Calculated properties

With HSE06, we obtain for Ge6SiC (R3m, No. 160) a cell volume per atom of 19.7 A^3/atom.

Calculations on Cr2Mn3Al (P4/mmm) (-1.5% biaxial strain in the (001) plane) with r2SCAN yield a lattice strain perpendicular to the (001) planes of 1.017 %.

Calculations on Si4CGe3 (P-4m2, No. 115) with r2SCAN yield a formation energy of 0.24 eV per atom.

With r2SCAN-L, we obtain for MgCdSnS3 (P3m1, No. 156) a cell volume per atom of 20.9 A^3/atom.

Calculations on Cu2ZnGeTeS3 (Cm, No. 8) with HSE06 yield a formation energy referenced to the I-42m phases of Cu2ZnGeTe4 and Cu2ZnGeS4 of 35.63 meV atom⁻¹.

With r2SCAN, we obtain for Pt2Al (I4/mmm) a lowest optical phonon frequency at Γ (imaginary shown as negative) of 66.92 cm^-1, an ab-plane electron-phonon resistivity at room temperature of 4.390 μΩ cm, a c-axis ρe-ph at room temperature of 6.443 μΩ cm, an electron-phonon interaction constant lambda of 0.265 and a mean free path of electrons at room temperature of 19.40 nm.

With r2SCAN, we obtain for In2Ga4PSb5 (P3m1, No. 156) a lowest optical phonon frequency at Γ (imaginary shown as negative) of 27.63 cm^-1.

With HISS+SOC, we obtain for Co2Sn3Pb (Fmm2, No. 42) (at 6 GPa) a cell volume per atom of 17.1 A^3/atom.

With HSE03, we obtain for Ba2As (I4/mmm, No. 139) (+3% biaxial strain in the (100) plane) a lowest optical phonon frequency at Γ (imaginary shown as negative) of -46.75 cm^-1.

Calculations on FrLiHgS2 (I-4m2) (+1.5% shear strain between [110] and [001]) with r2SCAN yield an εs of 13.3.

With r2SCAN, we obtain for In2CuO4 (P4/ncc, No. 130) (remark: not the ground state) a lowest optical phonon frequency at Γ (imaginary shown as negative) of 88.30 cm^-1.

With PBEsol, we obtain for MgWPt2 (P4/mmm, No. 123) a calculated band-gap energy of 0.00 eV.

Calculations on Au2AsPO8 (C2) (+3.6% uniaxial strain along [010]) with SCAN+rVV10 (remark: doubtful: it relaxed to a cell whose proportions differ from the given one's by over 8%) yield a cell volume per atom of 14.2 A^3/atom.

Calculations on Y3CuSnSe7 (P6_3, No. 173) with DD-RSH-CAM yield a calculated band-gap energy of 2.27 eV.

With r2SCAN, we obtain for LaYMn2Co2P4 (C222, No. 21) (remark: without LO-TO splitting) a maximum zone-center phonon frequency (no LO-TO splitting) of 430 cm^-1.

Calculations on LiInTe2 (P-3m1, No. 164) (+0.75% uniaxial strain along [11-20]) with PBEsol yield a lowest optical phonon frequency at Γ (imaginary shown as negative) of 85.96 cm^-1.